With r²SCAN, we obtain for the (1 0 1) surface plane of Sr₂SiO₃Cl₂ [I4/m, no. 87] (terminated by a half layer of Cl, with Sr, OCl, Sr, Cl, O, a half layer of Cl and SrSi beneath) a Cl surface-atom displacement along the outward normal, referenced to the slab center of -0.18 Å.
With r²SCAN, we obtain for the (0 0 1) surface plane of Si₂BP [I4̄2d, no. 122] (terminated by a half layer of BP, with 2 Si beneath, from the bulk band edges) an ionization potential (IP) of 5.26 eV.